When ZnHOF (R3m) (input geometry with Cm symmetry) is calculated with DFT (LDA) (remark: doubtful: it includes the strain energy of another functional's geometry), the energy relative to the R3m phase is 0.01 meV/atom.
When aluminum monoselenide (P6$_3$/mmc) is calculated with PET-OMAD-S (machine-learned potential) (remark: doubtful: it includes the strain energy of another functional's geometry), the energy relative to the R3m phase is 233.8 meV/atom.
We ran revPBE0 on gallium(II) sulfide (R$\bar{3}$m) (remark: doubtful: it includes the strain energy of another functional's geometry) and found that its energy relative to the R3m phase is 4.26 meV/atom.
When ordered Ga$_{0.5}$Al$_{0.5}$P (P$\bar{4}$m2) is calculated with hybrid DFT (HSE06) (remark: doubtful: it includes the strain energy of another functional's geometry), the energy relative to the R3m phase is 1.00 meV/atom.